Simulation summary

| crystal | symmetry | system | method | remark | result |
|---|---|---|---|---|---|
| Ca2MgPd4Sb3 | P-4m2 | - | HSE06 | - | electronic DOS in a window of about ±0.4 eV centered on the Fermi energy 0.368 states/eV per atom |
| NpPd2Si2 | I4/mmm | (100) face, 4.0 Å film | MS-B86bl | not the ground state; doubtful: it includes the strain energy of another functional's geometry | surface energy σ 1.61 J/m^2 |
| ZrP | R3m | As substituting for P (site 2 of 2), 1 in 14 | r2SCAN | - | cell length a 3.687 Å; lattice parameter c 19.21 Å; mean dopant–neighbour distance over the 6 closest atoms 2.654 Å; relative variation of the volume per atom 0.747 % |
| LuHCl | R-3m | atomically thin sheet, 2 layers | rVV10 | - | electronic DOS in a window of about ±0.2 eV centered on the Fermi energy 0.145 states/eV per atom |
| ordered Hg0.4Zn0.6Se0.8Te0.2 | R3m | (010) face, 6.3 Å film | HSE06 | - | surface energy σ 0.24 J/m^2 |
| SnTiNb2S8 | C2 | sheet, 2 layers | r²SCAN+D3(BJ) | - | height difference Δz between the highest and lowest atoms 8.679 Å; mean spacing of neighbouring layers 5.759 Å |
| Mo5Cr4 | I4/mmm | - | LDA | - | electronic DOS in a window of about ±0.4 eV centered on the Fermi energy 0.843 states/eV per atom |
| Hf3S4Te2 | C2/m | Bi-on-Hf substitution (5-fold site), 1 in 9 | rVV10 | doubtful: the average over energy may be far from the value at the Fermi level itself, and can even change the other way | electronic DOS in a window of about ±0.4 eV centered on the Fermi energy 0.146 states/eV per atom |